Computed values

Formula; Space group; System; Functional; Density of states within about 0.4 eV of the Fermi energy [states/eV per atom]
PaIr3; P4/mmm; neutral Ir vacancy (site 1 of 2), under +2.4% of biaxial strain in the (001) plane, 32-atom cell; DFT-r2SCAN; 0.567